First-principles data

Zn₆SeSTe₄ in I222, #23, -2.4% (010) biaxial strain by r2SCAN -> calculated smallest direct gap 0.873 eV
MgCu₂HfTe₄ in I-42m, #121 by r2SCAN (remark: doubtful) -> static dielectric constant 10.8